DFT results

With RPBE, we obtain for TiLi2Al (space group Fm-3m, no. 225) an atomic volume of 15.5 A^3/atom. With PBEsol, we obtain for Al3Ta3N8 (space group Pm, no. 6) (-1.5% (001) biaxial strain) a unit-cell parameter a of 7.775 Å, a unit cell dimension b of 3.254 Å, a lattice parameter c of 8.080 Å, a crystallographic density Dx of 6.680 g/cm3, a mean distance to the closest neighbouring atom of 1.893 Å and a shortest N–neighbor distance in the first coordination shell of 1.840 Å. With PBE, we obtain for InGaN2 (space group Pna21, no. 33) a crystallographic density Dx of 6.422 g/cm3, a mean distance to the closest neighbouring atom of 2.020 Å, a unit-cell parameter a of 5.863 Å, a unit cell dimension b of 6.808 Å, a lattice parameter c of 5.507 Å and a shortest interatomic distance involving Ga of 1.965 Å. Calculations on In2O (indium suboxide) (space group Pn-3m, no. 224) with PBEsol yield a near-Fermi-level density of states (DOS, window half-width ≈ 0.2 eV) of 0.509 states/eV per atom and a C44 of -8.54 GPa.